DFT results

TaMnO2N [Cc, #9] was studied in DFT-r2SCAN, where its ΔH_f equals -2.0 eV/atom. OsErSi [Pnma, #62] was studied in DFT-PBE, where its ΔH_f equals -0.7 eV/atom. ReTiCa2O6 [P2_1/m, #11] was studied in DFT-r2SCAN, where its ΔH_f equals -2.9 eV/atom. Within DFT-r2SCAN, Mn2Sr2OSe2F2 [I4/mmm, #139] is found to have a ΔH_f of -2.6 eV/atom. TaKN2 [P4_12_12, #92] was studied in r2SCAN+rVV10, where its ΔH_f equals -1.1 eV/atom. Within DFT-r2SCAN, RuLuO4 [P2_1/c, #14] is found to have a ΔH_f of -2.3 eV/atom. Within r2SCAN+rVV10, AgPdBr5 [P-1] is found to have a ΔH_f of -0.3 eV/atom. Rh2KB2 [Fddd, #70] was studied in DFT-r2SCAN, where its ΔH_f equals -0.2 eV/atom.